Task: estimate the r²SCAN result for C at the (20-21)[1-210] symmetric tilt grain boundary in hcp Ru (one solute atom per 0.72 nm²) (remark: this method missed its lab check).
Answer: impurity segregation energy at the preferred site with respect to an interstitial position in bulk Ru (negative = exothermic) -1.26 eV